| Crystal | System | Theory | Remark | Lower-bound log₁₀ uptake-rate ratio, Si3N4/SiO2, at 150 °C | Lower-bound log₁₀ uptake-rate ratio, Si3N4/SiO2, at 250 °C | Lower-bound log₁₀ uptake-rate ratio, Si3N4/SiO2, at 350 °C | Upper limit of the base-10 logarithm of the uptake rate on Si3N4 relative to SiO2 at 150 °C | Upper limit of the base-10 logarithm of the uptake rate on Si3N4 relative to SiO2 at 250 °C | Upper limit of the base-10 logarithm of the uptake rate on Si3N4 relative to SiO2 at 350 °C |
|---|---|---|---|---|---|---|---|---|---|
| amorphous Si3N4 surface with 4.3 NH2 and 4.3 NH groups per nm², as against an amorphous SiO2 surface with 4.1 OH groups per nm² | initial uptake of Mo(C6H6)2 with no inhibitor, at 10 Pa precursor | transition-state theory on rev-vdW-DF2//r²SCAN+rVV10 (no better than guessing on published processes) | this method missed its lab check on sticking probabilities; first steps on ideal surfaces, not a film's selectivity; one patch of a glass that a learned potential made; the limits are for a further step that takes 1 s or no time; the slab has a lower form; this approach missed its lab check on selectivity; uptake on Si3N4 may be too low; uptake on SiO2 may be too low | -17.2 | -13.8 | -11.6 | -10.2 | -5.7 | -2.7 |